First-principles data

compound & symmetry & system & method & remark & principal ¹¹⁹Sn hyperfine value (smallest in size) [MHz] & principal ¹¹⁹Sn hyperfine value (middle in size) [MHz] & principal ¹¹⁹Sn hyperfine value (largest in size) [MHz] \\
\hline
rutile stannic oxide & P4_2/mnm & point defect Cr_Sn, charge -1, spin 3/2, about D2h symmetry, nucleus: Sn with 6 O at 2.03 to 2.09 Å, 3.68 Å from the atom with the most spin, mean of 4 alike & DFT-HSE06 & the isotropic part lacks core polarization & -22.5 & -23.0 & -25.5 \\